{"compound": "monoclinic Sr₃Mg₂CdZn₃Sb₆(102) surface", "space_group": "P2/m", "method": "r2SCAN", "IP [eV]": 4.04}